formula	method	remark	total energy with respect to the P63mc structure (form 1) [meV/atom]
zinc-blende ZnS	PBE	doubtful: the k-mesh, or the interpolation on it, may be too coarse	-1.17